Computed values

rutile tin dioxide (P4_2/mnm, tetragonal), Mg_Sn center, net charge -1, 1 unpaired e⁻, 1E20 defects/cc, free-carrier scattering omitted by HSE06 (partly with r2SCAN force constants) + T-matrix and Boltzmann transport (remark: the same calculation in r2SCAN missed its lab check on dopants that give free carriers; the defect's scattering is probably a little low; leaves out scattering by the defect's spin or reorientation; the change in the bonds probably reaches beyond the atoms calculated) → in-plane (⊥ c) lattice thermal conductivity at 300 K 29.0 W/mK, phonon thermal conductivity parallel to the c-axis at T = 300 K 41.9 W/mK
wurtzite indium nitride, B_In center, +1 charge state with 1 unpaired electron, B relaxed away from the lattice site, without free-carrier scattering, 1e20 defects per cm³, orientationally averaged by PBEsol (partly with r2SCAN force constants) + T-matrix and Boltzmann transport (remark: the same calculation in r2SCAN missed its lab check on dopants that give free carriers; the defect's scattering is probably a little low; leaves out scattering by the defect's spin or reorientation; from a small supercell, whose images affect the defect strongly; the host's gap nearly or wholly closes in this functional; sensitive to a small gap between the defect's levels) → lattice thermal conductivity at 300 K with a boundary scattering length of 20 nm 8.24 W/mK, lattice thermal conductivity at 300 K with a boundary scattering length of 100 nm 15.5 W/mK, lattice thermal conductivity at 300 K with a boundary scattering length of 1000 nm 26.3 W/mK
ZB indium phosphide, Ni_In center, q = -1, S = 2/2, without phonon–carrier scattering, n_def = 1×10²⁰ cm⁻³ by PBEsol (partly with r2SCAN force constants) + T-matrix and Boltzmann transport (remark: the same calculation in r2SCAN missed its lab check on dopants that give free carriers; the defect's scattering is probably a little low; leaves out scattering by the defect's spin or reorientation; from a small supercell, whose images affect the defect strongly; sensitive to a small gap between the defect's levels) → κL (300 K, defect IFC perturbation only) 13.7 W/mK
indium gallium zinc oxide (R3m, rhombohedral), V_Ga, ordered approximant, net defect charge -3 e, 1×10²⁶ defects/m³, e-ph scattering omitted by PBEsol (partly with r2SCAN force constants) + T-matrix and Boltzmann transport (remark: the same calculation in r2SCAN missed its lab check on dopants that give free carriers; the defect's scattering is probably a little low; the real, disordered material conducts heat much less well; a lower structure may have been missed; this charge state may not be the stable one) → phonon thermal conductivity parallel to the c-axis at T = 300 K 12.3 W/mK